Simulation summary

| compound | symmetry | case | theory | remark | result |
|---|---|---|---|---|---|
| Hf4SSe3Te4 | Pm | Ta substituting for Hf (site 3 of 4), 1 in 8 | r²SCAN | doubtful: it includes the strain energy of another functional's geometry | substitution energy 2.28 eV |
| trigonal Mg2SrAs2 | P-3m1 | (10-11)-oriented surface, 16.9 Å thick film | rSCAN | - | ionization potential 4.03 eV |
| tetragonal AuK2Br4 | P4/mmm | Rb dopant on a K site, 1/8 substitution | optPBE-vdW | doubtful: it includes the strain energy of another functional's geometry | substitution energy -0.03 eV |
| orthorhombic Li3K2CsSe3O12 | Imm2 | - | HSE | - | calculated bandgap energy 5.96 eV |
| tetragonal PdK5O2Br | P4/mmm | Ca dopant on a K site (10-fold site), 1/20 substitution | r²SCAN+rVV10 | - | substitution energy -0.61 eV |
| Hf2ZrTi2S10 | C2/m | sheet, 2 layers | HSE06+D3(BJ) | - | calculated bandgap energy 1.35 eV |
| Rb2BaO2 | C2/m | F substituting for O, 1 in 14 | vdW-DF-cx | doubtful | net spin magnetic moment per cell 0.001 μ_B; maximum atom-resolved spin moment 0.000 μ_B |
| monoclinic TiSi4C5 | Cm | P dopant on a C site (site 3 of 5), 4% P doping | HSE | - | calculated largest gap near EF 2.110 eV; calculated HOMO-LUMO energy gap ΔEHL 0.000 eV |
| cubic AlFeCo2 | Fm-3m | Ge dopant on an Al site, 1/8 substitution | HSEsol | doubtful | electronic DOS in a window of about ±0.4 eV centered on the Fermi energy 0.283 states/eV per atom; spin polarisation near the Fermi level -5.71 % |
| PdVTe4 | - | Bi dopant on a vanadium site in a sheet, 1/6 substitution | LDA | - | electronic DOS in a window of about ±0.4 eV centered on the Fermi energy 0.500 states/eV per atom; spin polarisation near the Fermi level 1.07 %; net spin magnetic moment per cell 0.100 μ_B; maximum atom-resolved spin moment 0.048 μ_B |
| Ta2GaC MAX phase | P63/mmc | Ir substituting for Ta, 1 in 16 | vdW-DF3-opt2 | - | electronic DOS in a window of about ±0.4 eV centered on the Fermi energy 0.375 states/eV per atom |
| RuInO4 | P2/c | (001) surface, 7.8 Å film | HSE | not the ground state | specific surface energy 1.36 J m-2 |
| hexagonal tripotassium bismuthide | P63/mmc | Sn dopant on a Bi site, 1/6 substitution | HSE | doubtful: the moment doesn't fit the electron count, so bands are partly filled on this k-mesh | calculated HOMO-LUMO energy gap ΔEHL 0.000 eV; net spin magnetic moment per cell 1.25 μ_B; maximum atom-resolved spin moment 0.625 μ_B |
| rhombohedral RhSb3S8 | R-3m | - | r²SCAN+D3(BJ) | - | length of lattice vector a 7.233 angstrom; c-axis lattice parameter 17.27 angstrom; volumetric mass density 4.615 g cm⁻³; mean nearest-neighbor separation 2.477 angstrom; mean interlayer d-spacing 5.755 angstrom |
| rhombohedral SnZnIrSr | R3m | Sb dopant on a Sn site, 1/8 substitution | HSE | doubtful | substitution energy -0.51 eV |
| orthorhombic InCu8 | Immm | - | GGA-PBEsol | - | volumetric mass density 9.278 g cm⁻³; mean nearest-neighbor separation 2.496 angstrom; length of lattice vector a 3.700 angstrom; b-axis length 7.755 angstrom; c-axis lattice parameter 7.774 angstrom; average distance from Cu to its 12 nearest neighbors 2.591 angstrom |
| NbMo6 | R-3 | neutral Mo-on-Nb antisite, 35-atom cell, Nb-rich | r²SCAN+D3(BJ)-ATM | - | defect formation energy 0.31 eV |
| orthorhombic Rh3TiZr2 | Immm | (001)-oriented surface, 7.3 Å thick film | PET-OMat-S (machine-learned potential) | - | specific surface energy 1.33 J m-2 |
| trigonal In6MgCa2 | P-3m1 | (10-10)-oriented surface, 11.1 Å thick film | r²SCAN+SOC | doubtful | electronic DOS in a window of about ±0.2 eV centered on the Fermi energy 0.365 states/eV per atom |
| trigonal Pd2Co4Fe2Mn | P3m1 | Ga dopant on a Co site (next to 9 Co and 3 Pd), 6.25% Ga doping | mBEEF | - | electronic DOS in a window of about ±0.4 eV centered on the Fermi energy 0.728 states/eV per atom; spin polarisation near the Fermi level -53.25 %; net spin magnetic moment per cell 65.96 μ_B; maximum atom-resolved spin moment 3.357 μ_B |
| monoclinic In2Cu9Ti | C2/m | neutral antisite Cu on the In sublattice, 36-atom supercell, referenced to the pure elements | PET-MAD-S 1.6 (machine-learned potential) | - | defect formation energy 0.42 eV |
| hexagonal Zr5CSb3 | P63/mcm | Na dopant on a Zr site (17-fold site), 1/20 substitution | r²SCAN | - | length of lattice vector a 8.440 angstrom; c-axis lattice parameter 5.891 angstrom; average distance from the dopant site to its 2 nearest neighbors 2.623 angstrom; ΔV_atom/V_atom 0.811 % |
| monoclinic Zn3HgCd4Se8 | Cm | neutral Se vacancy (site 5 of 8), 32-atom supercell, referenced to the pure elements | MS-B86bl | doubtful: it includes the strain energy of another functional's geometry | defect formation energy 2.79 eV |
| monoclinic ReMo2Se6 | Cm | nanosheet, layer number N = 1 | r²SCAN+D3(BJ) | - | work function Φ 4.12 eV |